DFT results

Crystal & Space group & Case & Functional & Remark & Result \\
\hline
ZrSi$_{2}$ & Cmcm & vacancy-mediated cobalt diffusion, substitutional on the Zr site, bound to V_Zr, lattice parameters c < a < b & r2SCAN & - & Bader charge of Co (at the transition state) -1.18 e; magnetic moment of Co (at the transition state) 0 μB; relaxation volume (at the transition state) 0.8 Å³; shortest Co-Si distance (at the transition state) 2.18 Å; shortest Co-Zr distance (at the transition state) 2.58 Å \\
clean Co(0001) & - & surface Co atom (bonded to 9 Co, and to C and W of the adsorbate; 0.1 Å above the adsorbate-free surface's top heavy atom; one of 2 alike) beside intact adsorbed W(CO)6, adsorbed at an areal density of 1.19/nm² & r2SCAN on r2SCAN+rVV10 geometries & at best metastable, as a reacted form is lower & Bader charge of Co (ground state) -0.01 e; Bader charge of Co (with the core hole, counting its charge) -0.08 e; local spin moment of Co (ground state) 1.31 μB; local spin moment of Co (with the core hole) 0.25 μB \\
HfC & Fm$\bar{3}$m & cobalt-for-carbon substitution & r2SCAN & - & Bader charge of Co -0.97 e; magnetic moment of Co 1.53 μB; relaxation volume 10.6 Å³; shortest Co-Hf distance 2.50 Å \\
TiSi$_{2}$ & Fddd & vacancy-mediated cobalt diffusion, from substitutional Co on the Si sublattice plus an Si vacancy, the most stable pair having Co on an Ti site, lattice parameters a < b < c & r2SCAN & - & Bader charge of Co (at the transition state) -0.59 e; magnetic moment of Co (at the transition state) 1.30 μB; relaxation volume (at the transition state) 0.6 Å³; shortest Co-Si distance (at the transition state) 2.45 Å; shortest Co-Ti distance (at the transition state) 2.50 Å \\